stannite Cu2ZnSiTe4 in I-42m by r²SCAN => net spin moment 0.0 Bohr magnetons per atom
ZnSeO3·H2O in P21/c by r²SCAN => net spin moment 0.0 Bohr magnetons per atom
As1 Te2 Ti2 in R-3m by r²SCAN => net spin moment 0.0 Bohr magnetons per atom
Hg1 Li2 Sn1 Te4 in I-42m by r2SCAN+rVV10 => net spin moment 0.0 Bohr magnetons per atom
PbZrO4 in P2/c by PBEsol => net spin moment 0.0 Bohr magnetons per atom
Gd4Al4O11 in Pm by r2SCAN+rVV10 => net spin moment 0.0 Bohr magnetons per atom
1T-titanium disulfide in P-3m1 by rev-vdW-DF2 => net spin moment 0.0 Bohr magnetons per atom
Si4 Y3 in Cmcm by r2SCAN+rVV10 => net spin moment 0.0 Bohr magnetons per atom
N2 O1 Ti2 in P1 by r²SCAN => net spin moment 0.0 Bohr magnetons per atom
In1 O8 Se2 V1 in Pm by r2SCAN+rVV10 => net spin moment 0.0 Bohr magnetons per atom
Al1 Ga7 N8 in P3m1 by HSE06 => net spin moment 0.0 Bohr magnetons per atom
Au5 Cu4 in I4/mmm by r²SCAN => net spin moment 0.0 Bohr magnetons per atom